Calculated properties

Crystal & Symmetry & Case & Method & Result & measured \\
\hline
Nb2MoCN2 & P3m1 & - & PET-MAD-S 1.6 (machine-learned potential) & bulk modulus 271 GPa & - \\
ScInN2 & P4/mmm & biaxially strained by -2% in the (001) plane & hybrid DFT (HSE06) & calculated smallest direct gap 2.214 eV & - \\
cubic BN & - & biaxially strained by -0.5% in the (111) plane & non-SCC DFTB (tight binding) & hole mass (harmonic mean over directions) 0.634 m_e; energy relative to the unstrained cell 0.735 meV/atom; mean in-plane stress, positive in tension -3.770 GPa & - \\
hexagonal CdSe & - & - & DFT (PBEsol) & elastic constant C33 82.32 GPa; elastic constant C44 12.77 GPa; Poisson's ratio (Hill average) 0.369; longitudinal speed of sound in a polycrystal 3.570 km/s; transverse speed of sound in a polycrystal 1.624 km/s; elastic Debye temperature 179.0 K & C33 = 83.6 GPa (single crystal, 298 K), C44 = 13.17 GPa (hexagonal), Poisson's ratio = 0.37, longitudinal speed of sound = 3.86 km/s (300 K), transverse speed of sound = 1.54 km/s (single crystal, 300 K, piezoelectrically active shear mode), Debye temperature = 181 K \\